Computed values

C12H8Cl2N4Ni in P21/c by r2SCAN+rVV10 -> elastic constant (C46) 1.4 GPa
La<sub>3</sub>Cu<sub>2</sub>Zn<sub>7</sub> in #166 by r²SCAN -> colour CIELAB (L*) 84, colour CIELAB (a*) -3, colour CIELAB (b*) 2, colour CIELAB (C*) 3
bismuth iron oxide (BiFeO<sub>3</sub>) in #99 by HSE -> sizes of the largest moments within atomic spheres (Fe) 3.77 μB, sizes of the largest moments within atomic spheres (O) 0.24 μB; vs lab value: BiFeO3 (R3c): ordered moment 3.8 μB (for Fe, approximate)
Ni2In-type MnFeGe by r²SCAN -> volume 13.2 Å³ per atom
Ca<sub>3</sub>Pd<sub>3</sub>Ag in #63 by r²SCAN -> volume 22.4 Å³ per atom
Au<sub>5</sub>Ge<sub>2</sub>Te<sub>7</sub> in #5 by r2SCAN+rVV10 -> nearest neighbours (Ge–Te) 2.63 Å, nearest neighbours (Au–Te) 2.67 Å
Pd7Al2Si2 in Imm2 by r²SCAN -> permittivity at 633 nm (ε1) 0.12, permittivity at 633 nm (ε2) 20
CsSrSbBr<sub>6</sub> in #149 by r2SCAN+rVV10 -> electron mass (in the ab plane) 1.3 m_e, electron mass (along c) 0.86 m_e
CsPHS<sub>3</sub> in #8 by r2SCAN+rVV10 -> volume 24.9 Å³ per atom
C8H16O5Sn in C2/c by r2SCAN+rVV10 -> electrons per atom (filled shells, Sn 5s) 1.0, band centre from the valence band top (filled shells, Sn 5s) -5.83 eV, electrons per atom (filled shells, Sn 5p) 1.3, band centre from the valence band top (filled shells, Sn 5p) -4.34 eV, electrons per atom (filled shells, H 1s) 0.7, band centre from the valence band top (filled shells, H 1s) -4.73 eV
Mg<sub>3</sub>RuO<sub>6</sub> in #148 by r²SCAN -> nearest neighbours (Ru–O) 1.91 Å, nearest neighbours (Mg–O) 2.02 Å
NiFeS<sub>4</sub> in #14 by r²SCAN -> mean Bader basin volume (Ni) 10.0 Å³, mean Bader basin volume (Fe) 9.4 Å³, mean Bader basin volume (S) 16.4 Å³
Na<sub>6</sub>CuF<sub>12</sub> in #148 by r²SCAN -> electron density of states mass 2.1 m_e, effective density of conduction states at 300 K 7.9e+19 per cm³, distance to the next conduction band of its spin 0.35 eV, hole mass 6.6 m_e, hole density of states mass 9.6 m_e, effective density of valence states at 300 K 7.5e+20 per cm³
MnGeI<sub>4</sub> in #12 by r2SCAN+U+rVV10 -> quadrupole coupling size (Ge) 1.58 MHz, highest NQR line (Ge) 0.261 MHz
Mg<sub>2</sub>Pt<sub>5</sub>Si in #55 by r²SCAN -> states at the Fermi level 0.14 per eV per atom
Li<sub>4</sub>HP<sub>5</sub>O<sub>15</sub> in #2 by r²SCAN -> volume 10.4 Å³ per atom
La<sub>8</sub>GeSb<sub>3</sub>Te<sub>4</sub> in #166 by r2SCAN+rVV10 -> colour CIELAB (L*) 63, colour CIELAB (a*) -3, colour CIELAB (b*) -1, colour CIELAB (C*) 3
TeO2 in P-1 by r²SCAN -> hole mass (at 11° from [1−11]) 2.1 m_e, hole mass (at 23° from [011]) 3.4 m_e, hole mass (at 21° from [11−1]) 7.4 m_e
La2Pt8B in Amm2 by r²SCAN -> elastic constant (C44) 41.7 GPa, elastic constant (C55) 55.7 GPa, elastic constant (C66) 101 GPa
Ba<sub>2</sub>NiOsO<sub>6</sub> in #164 by r2SCAN+U -> interband ε2 (0.5 eV) 3.1, interband ε2 (0.75 eV) 0.09, interband ε2 (1 eV) 0.69, interband ε2 (1.25 eV) 0.80, interband ε2 (1.5 eV) 0.68, interband ε2 (2 eV) 0.77
Ca2InNRu in P4/mmm by r²SCAN -> states at the Fermi level 0.26 per eV per atom
Rb<sub>3</sub>Tl<sub>2</sub>I<sub>5</sub> in #12 by r2SCAN+rVV10 shifted to the HSE06 gap -> refractive index at long wavelengths 1.94, electronic permittivity 3.78, refractive index at 589 nm 2.02, birefringence at long wavelengths 0.027, birefringence at 589 nm 0.038, Abbe number 16
La<sub>3</sub>Y<sub>4</sub> in #139 by r²SCAN -> states at the Fermi level 0.95 per eV per atom
Ca<sub>2</sub>CeThAs<sub>4</sub> in #10 by r2SCAN+rVV10 -> computed least direct gap 0.71 eV, computed band gap with spin-orbit coupling 0.55 eV